Calculated properties

Ag2Al5 (R-3m)
functional: DFT-r2SCAN
total magnetic moment per atom: 0.00 μB/atom

Sc4Sb3Se (Cmmm)
functional: DFT-PBEsol
total magnetic moment per atom: 0.00 μB/atom